{"compound": "La6Ru2Zn", "space_group": "C2/m", "method": "r2SCAN", "ε_2 at 0.5 eV excluding the intraband (Drude) term": 110, "ε_2 at 0.75 eV excluding the intraband (Drude) term": 55, "ε_2 at 1 eV excluding the intraband (Drude) term": 38, "ε_2 at 1.25 eV excluding the intraband (Drude) term": 29, "ε_2 at 1.5 eV excluding the intraband (Drude) term": 25, "ε_2 at 2 eV excluding the intraband (Drude) term": 23}
{"compound": "Rb2HAsO4·2H2O", "space_group": "P2_1/c, no. 14", "method": "r2SCAN", "rubidium 4p occupation number per atom": 6.0, "Rb 4p-band center vs. VBM (occupied states) [eV]": -8.42, "hydrogen 1s occupation number per atom": 0.4, "H 1s-band center vs. VBM (occupied states) [eV]": -6.07, "arsenic 4s occupation number per atom": 0.5, "As 4s-band center vs. VBM (occupied states) [eV]": -7.80}
{"compound": "PtIn5", "space_group": "I4/mcm, no. 140", "method": "r2SCAN", "unscreened Drude plasma frequency ħω_p [eV]": 4.35, "minimum Drude plasma frequency over polarization directions [eV]": 3.28, "lowest bulk plasmon energy [eV]": 12.36, "plasmonic FOM (−Re ε/Im ε) at 633 nm": 0.52, "opaque-surface solar absorptance α_sol [%]": 28, "luminous transmittance of a 10 nm thick film [%]": 11}
{"compound": "Ba3(BO3)Br3", "space_group": "P-1, no. 2", "method": "r2SCAN+rVV10", "E_hull [meV atom⁻¹]": 0.0, "cohesive energy E_c [eV per atom]": 5.47, "ρ [g cm⁻³]": 4.86}
{"compound": "Sr12Fe8O27", "space_group": "P-1, no. 2", "method": "r2SCAN+U", "average partial charge on strontium by Bader partitioning [e]": 1.61, "average partial charge on iron by Bader partitioning [e]": 1.91, "average partial charge on oxygen by Bader partitioning [e]": -1.28}
{"compound": "Zr12Zn3In", "space_group": "P4/mmm, no. 123", "method": "r2SCAN", "4d-projected local density of states at the Fermi level per eV per zirconium atom": 0.94, "3d-projected local density of states at the Fermi level per eV per zinc atom": 0.016, "5s-projected local density of states at the Fermi level per eV per indium atom": 0.008, "5p-projected local density of states at the Fermi level per eV per indium atom": 0.14}
{"compound": "NbV2Ir", "space_group": "Ama2, no. 40", "method": "r2SCAN", "total DOS at the Fermi energy calculated with SOC [per eV per atom]": 0.53, "E_coh with spin-orbit coupling [eV per atom]": 5.99}
{"compound": "Zr2FeRu", "space_group": "P4/mmm, no. 123", "method": "r2SCAN", "distance between the nearest zirconium and iron atoms [Å]": 2.77, "distance between the nearest zirconium and ruthenium atoms [Å]": 2.81}
{"compound": "Ti2PdPt3", "space_group": "Cmmm, no. 65", "method": "r2SCAN", "resistivity × MFP, worst axis [×10⁻¹⁶ Ω m²]": 24.4, "spin polarization of the current [%]": -6}
{"compound": "Mg4FeO5", "space_group": "P-1, no. 2", "method": "r2SCAN+U shifted to the HSE06 gap", "direct-transition absorption onset at α = 1 × 10⁴ cm⁻¹ [eV]": 4.78, "calculated excess of the optical onset over the energy gap [eV]": 1.11, "direct-transition absorption onset at α = 10 × 10⁴ cm⁻¹ [eV]": 6.03, "direct-transition absorption coefficient α(589 nm) [per μm]": 0.00, "ideal solar cell efficiency for a 0.5 μm thick absorber with direct absorption only [%]": 0.0}
{"compound": "Hg3PaSe2F6", "space_group": "C2/m, no. 12", "method": "r2SCAN+rVV10", "ΔE_f [eV per atom]": -2.31}
{"compound": "Ba3AuIn", "space_group": "Fmmm", "method": "r2SCAN", "unscreened plasma frequency [eV]": 2.40, "RMS Fermi velocity [×10⁵ m/s]": 3.46, "product of resistivity and mean free path [×10⁻¹⁶ Ω m²]": 31.9, "smallest intraband plasma frequency [eV]": 1.85, "largest principal plasma frequency [eV]": 2.87, "resistivity–mean free path product along the best axis [×10⁻¹⁶ Ω m²]": 22.8}
{"compound": "K3Li2F7", "space_group": "P2/m, no. 10", "method": "r2SCAN", "density of states at the Fermi level [per eV per atom]": 0.39}
{"compound": "Y3P2Te", "space_group": "P6_3/mmc, no. 194", "method": "r2SCAN+rVV10", "average partial charge on yttrium by Bader partitioning [e]": 1.78, "average partial charge on phosphorus by Bader partitioning [e]": -1.98, "average partial charge on tellurium by Bader partitioning [e]": -1.37}
{"compound": "Ba3Pt2Bi4", "space_group": "C2/m, no. 12", "method": "r2SCAN+rVV10", "unscreened Drude plasma frequency ħω_p [eV]": 1.54, "minimum Drude plasma frequency over polarization directions [eV]": 0.97, "lowest bulk plasmon energy [eV]": 10.63, "opaque-surface solar absorptance α_sol [%]": 54, "luminous transmittance of a 10 nm thick film [%]": 29, "hyperbolic window width [eV]": 0.00}
{"compound": "rubidium sesquioxide (Rb4(O2)3)", "space_group": "P1, no. 1", "method": "r2SCAN", "magnetization [T]": 0.12, "spin polarization of the density of states at the Fermi level [%]": -100}
{"compound": "potassium tetrasilicate (K2Si4O9)", "space_group": "P-1, no. 2", "method": "r2SCAN", "distance between the nearest silicon and oxygen atoms [Å]": 1.56, "distance between the nearest potassium and oxygen atoms [Å]": 2.67}
{"compound": "C14H12BrNO", "space_group": "P-1, no. 2", "method": "r2SCAN+rVV10", "C45 [GPa]": 2.7, "C46 [GPa]": -0.9, "C56 [GPa]": -0.3}
{"compound": "Mo3Ir", "space_group": "Pm-3n", "method": "r2SCAN", "shear modulus [GPa]": 118, "Young's modulus E [GPa]": 313, "Poisson ratio (ν)": 0.33, "ρ [g cm⁻³]": 13, "inverse volume compressibility [GPa]": 299, "elastic anisotropy index Aᵁ": 0.62}
{"compound": "Mg2Ag5Ga4", "space_group": "Immm, no. 71", "method": "r2SCAN", "density of states at the Fermi level [per eV per atom]": 0.28}
{"compound": "Rb2U3IrO12", "space_group": "R-3m", "method": "r2SCAN", "distance between the nearest iridium and oxygen atoms [Å]": 1.97, "distance between the nearest uranium and oxygen atoms [Å]": 2.01, "distance between the nearest rubidium and oxygen atoms [Å]": 3.37}
{"compound": "SrYCuTeS2", "space_group": "Cmcm, no. 63", "method": "r2SCAN+rVV10", "principal EFG component V_zz at the S site [×10²¹ V/m²]": 3.99, "EFG asymmetry parameter η at the S site": 0.39, "absolute value of eQV_zz/h at the sulfur nucleus [MHz]": 6.69, "highest S NQR frequency [MHz]": 3.43}
{"compound": "Mo3Cr3B4", "space_group": "Amm2, no. 38", "method": "r2SCAN", "ΔE_f [eV per atom]": -0.37}
{"compound": "Ca4MgPd5", "space_group": "P4/mmm", "method": "r2SCAN", "perceptual lightness L*": 84, "CIELAB red-green coordinate a*": 3, "CIELAB yellow-blue coordinate b*": 12, "chroma in the CIE L*a*b* colour space": 13}
{"compound": "Ba5Au2N2", "space_group": "C2/m, no. 12", "method": "r2SCAN+rVV10", "perceptual lightness L*": 63, "CIELAB red-green coordinate a*": 3, "CIELAB yellow-blue coordinate b*": 4, "chroma in the CIE L*a*b* colour space": 5}
{"compound": "Ba3Zn2Sn4", "space_group": "C2/m, no. 12", "method": "r2SCAN", "C11 [GPa]": 63.2, "C12 [GPa]": 24.1, "C13 [GPa]": 19.0, "C22 [GPa]": 91.7, "C23 [GPa]": 19.8, "C33 [GPa]": 79.2}
{"compound": "TaNb12Pt3", "space_group": "Pmmm, no. 47", "method": "r2SCAN", "total DOS at the Fermi energy calculated with SOC [per eV per atom]": 0.93, "E_coh with spin-orbit coupling [eV per atom]": 6.57}
{"compound": "Ag2SbPS4", "space_group": "Cm", "method": "r2SCAN", "inverse volume compressibility [GPa]": 20.1}
{"compound": "C6H9NO4", "space_group": "P2_12_12_1, no. 19", "method": "r2SCAN+rVV10", "calculated electronic band gap [eV]": 4.81}
{"compound": "Ti5Ir6Zn", "space_group": "Immm, no. 71", "method": "r2SCAN", "real relative permittivity (n² − k²) at 633 nm": 11, "imaginary part of the dielectric function at 633 nm": 31}
{"compound": "BaEu2(PO4)2", "space_group": "R-3m, no. 166", "method": "r2SCAN", "ΔE_f [eV per atom]": -3.10}
{"compound": "SrFe3Ge2", "space_group": "P6_3/mmc, no. 194", "method": "r2SCAN", "real relative permittivity (n² − k²) at 633 nm": -3.4, "imaginary part of the dielectric function at 633 nm": 9.6}